{"formula": "(11-20)-oriented ScPdGa surface", "sg": "P-6m2, no. 187", "case": "slab thickness = 8.7 Å", "xc": "GGA-PBEsol", "calculated energy band gap [eV]": 0.0}
{"formula": "MoTlOCl4", "sg": "C2, no. 5", "case": "2D form, 2 ML", "xc": "HSE12s", "calculated energy band gap [eV]": 2.0}
{"formula": "(100)-oriented Hf2PdGe2 surface", "sg": "P4/mbm, no. 127", "case": "slab thickness = 13.1 Å", "xc": "r²SCAN+SOC", "calculated energy band gap [eV]": 0.0}
{"formula": "(100)-oriented CuGaAl surface", "sg": "P4/nmm, no. 129", "case": "slab thickness = 4.1 Å", "xc": "HSE06 hybrid DFT", "calculated energy band gap [eV]": 0.0}
{"formula": "Cr3C2 (chrome carbide)", "sg": "Cmcm, no. 63", "case": "(110) face, slab thickness = 10.7 Å", "xc": "HSE06 hybrid DFT", "calculated energy band gap [eV]": 0.0, "experimental value": "bulk Cr3C2 (Pnma): band gap = 0 eV (metallic, no gap)"}
{"formula": "Mg2AgAuIn2Te6", "sg": "P1, no. 1", "xc": "HSE06 hybrid DFT", "calculated energy band gap [eV]": 0.9}
{"formula": "Bi2S2Se", "sg": "Immm, no. 71", "xc": "TM", "calculated energy band gap [eV]": 0.9}
{"formula": "(110)-oriented PtNiAl2 surface", "sg": "Fm-3m, no. 225", "case": "slab thickness = 4.2 Å", "xc": "PBEsol+DMFT", "calculated energy band gap [eV]": 0.0}
{"formula": "Ag2GeSbS4", "sg": "Pmn21, no. 31", "xc": "HISS", "calculated energy band gap [eV]": 0.0}
{"formula": "AlB2N3", "sg": "P63/mcm, no. 193", "case": "2D form, 3 ML", "xc": "HSE06 hybrid DFT", "calculated energy band gap [eV]": 4.6}
{"formula": "(100)-oriented BaBiS2F surface", "sg": "P4/nmm, no. 129", "case": "slab thickness = 8.4 Å", "xc": "r2SCAN meta-GGA", "calculated energy band gap [eV]": 1.3}
{"formula": "(100)-oriented SrScPt2Zn surface", "sg": "I-4m2, no. 119", "case": "slab thickness = 10.4 Å", "xc": "optB86b-vdW", "calculated energy band gap [eV]": 0.0}